Task: estimate the DFT-r2SCAN result for triclinic Cd$_2$CoC$_{10}$N$_4$O$_8$H$_{14}$Cl$_4$ (P-1).
Answer: atomic volume 12.3 Å³/atom

Q: What does SevenNet-l3i5 (machine-learned potential) give for tetragonal Fe$_5$NiSi$_2$ (P-4m2)?
A: The polycrystalline shear modulus in the Voigt-Reuss-Hill approximation is 42.58 GPa, the E$_{Hill}$ is 119.8 GPa, the elastic stiffness c11 is 350.5 GPa, the elastic stiffness c12 is 86.68 GPa, the elastic stiffness c13 is 203.2 GPa and the elastic stiffness c33 is 239.0 GPa.